Calculated properties

Q: What does HSE06+D3(BJ) give for interstitial hydrogen close to the interface of a-HfO$_2$ on 1L MoS$_2$ (layer: amorphous HfO$_2$, distance from interface 1: 4.3 Å, bonded atoms: 1 Hf + 1 O (charge +1), 2 Hf (charge -1)) (remark: one site in one model; shallow levels aren't counted)?
A: The stable charge state across the band gap of monolayer MoS$_2$ is 1 e.

Q: What does HSE06+D3(BJ) give for an O DB (two Al backbonds) + H near the a-Al$_2$O$_3$/ML-MoS$_2$ interface (1.7 Å deep in a-Al$_2$O$_3$, measured from interface 1) (remark: one site in one model; shallow levels aren't counted; a lower structure may be missing)?
A: The stable charge state across the band gap of monolayer MoS$_2$ is 0.00 e.